Y2Ti2O5Se2 in I4/mmm | r²SCAN | averaged LO-phonon energy ELO: 64 meV
ZrSeS in P3m1 | r²SCAN+rVV10 and r²SCAN | averaged LO-phonon energy ELO: 31 meV
Ba2TiSnO6 in Fm-3m | r²SCAN | averaged LO-phonon energy ELO: 75 meV
MgCd2ZnSe4 in I-4 | r²SCAN+rVV10 and r²SCAN | averaged LO-phonon energy ELO: 28 meV
Mg2CdZn2Se5 in Imm2 | r²SCAN+rVV10 and r²SCAN | averaged LO-phonon energy ELO: 32 meV
ZnHfN2 in P3m1 | r²SCAN | averaged LO-phonon energy ELO: 73 meV
sphalerite-type cadmium selenide | r²SCAN+rVV10 and r²SCAN | averaged LO-phonon energy ELO: 26 meV
Cu3NbTe2S2 in Cmm2 | r²SCAN | averaged LO-phonon energy ELO: 34 meV